First-principles data

T-phase (P42/nmc) ZrO2 (101) film with 6 layers of metal ions and vacuum on both sides, Miller indices on a 3.6 × 3.6 × 5.2 Å lattice, 2 H2O on both surfaces, 2 Y dopant(s) on Zr sites + 1 O vacancy per 45 Å², dopants in the central layers of the film by one-shot HSE06 on r2SCAN+rVV10 orbitals and geometries (remark: not checked against measurements; sensitive to the arrangement of H; the k-mesh can miss a band edge) → ionisation energy (face with the higher vacuum level) 7.69 eV, ionisation energy (face with the lower vacuum level) 7.30 eV, electron affinity (face with the higher vacuum level) 2.18 eV, electron affinity (face with the lower vacuum level) 1.79 eV, calculated band gap (counting any surface states) 5.51 eV
substrate-free ZrO2 film with a thickness of 10 cation layers, cut parallel to the (111) plane of the polar Pca21 crystal, polar axis ∥ c, H2O adsorbed on both sides (4 per side per 46 Å² cell), the positive side losing 1 H⁺ per cell to the negative side by r2SCAN+rVV10 (remark: not checked against measurements; the bare film is only metastable) → energy change from the bare film (per cell, taking up H2O, negative if favorable) -11.780 eV
amorphous In-Ga-Zn oxide (In:Ga:Zn = 1:3:6), O atom (neighbours Ga at 1.90 Å (which has 4 O), Zn at 1.99 Å (4 O), Zn at 2.07 Å (4 O), Zn at 2.10 Å (4 O); 2.2 Å from the defect) at an O vacancy (charge +2; the missing O was bonded to 2 Ga and 1 Zn; nearest metals Ga at 2.0 Å, Zn at 2.5 Å, Zn at 3.1 Å, Ga at 3.2 Å and Zn at 3.4 Å) by r2SCAN with a full core hole (remark: such values missed their lab check; a learned potential made the glass; includes a lasting rearrangement of the glass) → shift of the onset of the O K-edge absorption (relative to the same atom without the defect) 0.24 eV, shift of the centroid of the O K-edge absorption (relative to the same atom without the defect) -0.38 eV
Si(100)-(2×1):H with one H bonded to each Si of every dimer, band of the antisymmetric deformation of CH3 bonded to C (12 modes per cell) at the reacting site after the step Si-H* + Mo(NtBu)2(NMe2)2 → Si-Mo(NtBu)2(NMe2)* + HNMe2, 1.2 nm² supercell by rev-vdW-DF2 (remark: the product may have lower forms) → harmonic wavenumber (intensity-weighted mean) 1435 cm-1